r2SCAN gives a neutral vacant N site in ZrMo2N3 (zirconium molybdenum nitride) (space group P63/mcm) (cell size N_atoms = 36) an electronic DOS in a window of about ±0.4 eV centered on the Fermi energy of 0.455 states/eV per atom.
rev-vdW-DF2 predicts that Zr-site Sb in 1T-ZrTe2 (substitution level 1/9) has an electronic DOS in a window of about ±0.4 eV centered on the Fermi energy of 0.333 states/eV per atom.